Computed values

When NbMo2Ge6 (C222) is calculated with r2SCAN meta-GGA, the elastic constant C44 is 116 GPa, the elastic constant C55 is 117 GPa and the elastic constant C66 is 118 GPa. We ran r2SCAN meta-GGA on Mn2CoIn (Imm2) and found that its elastic constant C11 is 133 GPa, its elastic constant C12 is 80.2 GPa, its elastic constant C13 is 91.0 GPa, its elastic constant C22 is 211 GPa, its elastic constant C23 is 12.2 GPa and its elastic constant C33 is 183 GPa. When CoInSb (No. 216) is calculated with r2SCAN meta-GGA, the elastic constant C11 is 144 GPa, the elastic constant C12 is 40.9 GPa and the elastic constant C44 is 35.0 GPa. When ZrTiTe4 (C2/m) is calculated with r²SCAN+rVV10, the elastic constant C11 is 40.5 GPa, the elastic constant C12 is 10.3 GPa, the elastic constant C13 is 20.0 GPa, the elastic constant C22 is 78.7 GPa, the elastic constant C23 is 21.2 GPa and the elastic constant C33 is 58.1 GPa.